Simulation summary

Calculations on MgZnO2 (P3m1) with r2SCAN shifted to the HSE06 gap yield a direct absorption edge (α = 1 μm⁻¹) of 3.56 eV, a calculated optical absorption onset relative to E$_{g}$ of 0.02 eV, a direct absorption edge (α = 10 μm⁻¹) of 4.43 eV, an α$_{dir}$(589 nm) of 0.00 per μm and a η$_{max}$ of an ideal 0.5 μm thick solar cell (direct transitions only) of 1.0 %.
Calculations on Li4 Mn1 O6 Pb1 (C2) with r2SCAN+U shifted to the HSE06 gap yield a direct absorption edge (α = 1 μm⁻¹) of 4.20 eV, a calculated optical absorption onset relative to E$_{g}$ of 0.29 eV, a direct absorption edge (α = 10 μm⁻¹) of 4.34 eV, an α$_{dir}$(589 nm) of 0.00 per μm and a η$_{max}$ of an ideal 0.5 μm thick solar cell (direct transitions only) of 0.0 %.
With r2SCAN+rVV10 shifted to the HSE06 gap, we obtain for TlAg2YBr6 (R3) a direct absorption edge (α = 1 μm⁻¹) of 4.18 eV, a calculated optical absorption onset relative to E$_{g}$ of 0.63 eV, a direct absorption edge (α = 10 μm⁻¹) of 4.37 eV, an α$_{dir}$(589 nm) of 0.00 per μm and a η$_{max}$ of an ideal 0.5 μm thick solar cell (direct transitions only) of 0.1 %.
With r2SCAN+U shifted to the HSE06 gap, we obtain for Ag2 Cr1 F5 (Immm) a direct absorption edge (α = 1 μm⁻¹) of 4.43 eV, a calculated optical absorption onset relative to E$_{g}$ of 1.01 eV, a direct absorption edge (α = 10 μm⁻¹) of 5.27 eV, an α$_{dir}$(589 nm) of 0.00 per μm and a η$_{max}$ of an ideal 0.5 μm thick solar cell (direct transitions only) of 0.1 %.
Calculations on C$_{22}$H$_{26}$Cl$_{2}$N$_{6}$Pd (P$\bar{1}$) with r2SCAN+rVV10 shifted to the HSE06 gap yield a direct absorption edge (α = 1 μm⁻¹) of 4.19 eV, a calculated optical absorption onset relative to E$_{g}$ of 0.13 eV, a direct absorption edge (α = 10 μm⁻¹) of 4.28 eV, an α$_{dir}$(589 nm) of 0.00 per μm and a η$_{max}$ of an ideal 0.5 μm thick solar cell (direct transitions only) of 0.0 %.
With r2SCAN shifted to the HSE06 gap, we obtain for As2 Au1 O7 Sc1 (C2) a direct absorption edge (α = 1 μm⁻¹) of 3.79 eV, a calculated optical absorption onset relative to E$_{g}$ of 0.58 eV, a direct absorption edge (α = 10 μm⁻¹) of 4.69 eV, an α$_{dir}$(589 nm) of 0.00 per μm and a η$_{max}$ of an ideal 0.5 μm thick solar cell (direct transitions only) of 0.3 %.
Calculations on Na2 O19 Ti9 (C2/m) with r2SCAN shifted to the HSE06 gap yield a direct absorption edge (α = 1 μm⁻¹) of 4.30 eV, a calculated optical absorption onset relative to E$_{g}$ of 0.46 eV, a direct absorption edge (α = 10 μm⁻¹) of 4.54 eV, an α$_{dir}$(589 nm) of 0.00 per μm and a η$_{max}$ of an ideal 0.5 μm thick solar cell (direct transitions only) of 0.0 %.
With r2SCAN shifted to the HSE06 gap, we obtain for Na3Ag5Cl8 (R-3m) a direct absorption edge (α = 1 μm⁻¹) of 4.82 eV, a calculated optical absorption onset relative to E$_{g}$ of 1.80 eV, a direct absorption edge (α = 10 μm⁻¹) of 5.10 eV, an α$_{dir}$(589 nm) of 0.00 per μm and a η$_{max}$ of an ideal 0.5 μm thick solar cell (direct transitions only) of 0.0 %.
With r2SCAN shifted to the HSE06 gap, we obtain for potassium metaarsenate (P$\bar{1}$) a direct absorption edge (α = 1 μm⁻¹) of 5.75 eV, a calculated optical absorption onset relative to E$_{g}$ of 0.38 eV, a direct absorption edge (α = 10 μm⁻¹) of 6.31 eV, an α$_{dir}$(589 nm) of 0.00 per μm and a η$_{max}$ of an ideal 0.5 μm thick solar cell (direct transitions only) of 0.0 %.
Calculations on Gd5O4(SeO3)2Br3 (C2/m) with r2SCAN shifted to the HSE06 gap yield a direct absorption edge (α = 1 μm⁻¹) of 5.15 eV, a calculated optical absorption onset relative to E$_{g}$ of 0.15 eV, a direct absorption edge (α = 10 μm⁻¹) of 5.35 eV, an α$_{dir}$(589 nm) of 0.00 per μm and a η$_{max}$ of an ideal 0.5 μm thick solar cell (direct transitions only) of 0.0 %.
Calculations on B4 Cu1 Ho2 O10 (P2$_{1}$/c) with r2SCAN shifted to the HSE06 gap (remark: 4f levels left out) yield a direct absorption edge (α = 1 μm⁻¹) of 3.95 eV, a calculated optical absorption onset relative to E$_{g}$ of 0.12 eV, a direct absorption edge (α = 10 μm⁻¹) of 5.01 eV, an α$_{dir}$(589 nm) of 0.00 per μm and a η$_{max}$ of an ideal 0.5 μm thick solar cell (direct transitions only) of 0.0 %.
With r2SCAN+rVV10 shifted to the HSE06 gap, we obtain for Cs3 Pr2 Se6 Sm1 (C2/m) (remark: 4f levels left out) a direct absorption edge (α = 1 μm⁻¹) of 3.09 eV, a calculated optical absorption onset relative to E$_{g}$ of 0.52 eV, a direct absorption edge (α = 10 μm⁻¹) of 3.22 eV, an α$_{dir}$(589 nm) of 0.00 per μm and a η$_{max}$ of an ideal 0.5 μm thick solar cell (direct transitions only) of 2.9 %.
With r2SCAN shifted to the HSE06 gap, we obtain for Cd1 Na4 O6 U1 (C2/m) a direct absorption edge (α = 1 μm⁻¹) of 3.94 eV, a calculated optical absorption onset relative to E$_{g}$ of 0.14 eV, a direct absorption edge (α = 10 μm⁻¹) of 4.69 eV, an α$_{dir}$(589 nm) of 0.00 per μm and a η$_{max}$ of an ideal 0.5 μm thick solar cell (direct transitions only) of 0.1 %.
Calculations on B5 Gd1 Ni1 O10 (P2$_{1}$/c) with r2SCAN+U shifted to the HSE06 gap yield a direct absorption edge (α = 1 μm⁻¹) of 5.40 eV, a calculated optical absorption onset relative to E$_{g}$ of 0.17 eV, a direct absorption edge (α = 10 μm⁻¹) of 6.36 eV, an α$_{dir}$(589 nm) of 0.00 per μm and a η$_{max}$ of an ideal 0.5 μm thick solar cell (direct transitions only) of 0.0 %.
With r2SCAN shifted to the HSE06 gap, we obtain for O11 Sb2 Sr6 (P1) a direct absorption edge (α = 1 μm⁻¹) of 4.86 eV, a calculated optical absorption onset relative to E$_{g}$ of 0.55 eV, a direct absorption edge (α = 10 μm⁻¹) of 5.60 eV, an α$_{dir}$(589 nm) of 0.00 per μm and a η$_{max}$ of an ideal 0.5 μm thick solar cell (direct transitions only) of 0.0 %.
With r2SCAN shifted to the HSE06 gap, we obtain for rubidium uranate (I4/mmm) a direct absorption edge (α = 1 μm⁻¹) of 4.64 eV, a calculated optical absorption onset relative to E$_{g}$ of 0.84 eV, a direct absorption edge (α = 10 μm⁻¹) of 4.68 eV, an α$_{dir}$(589 nm) of 0.00 per μm and a η$_{max}$ of an ideal 0.5 μm thick solar cell (direct transitions only) of 0.0 %.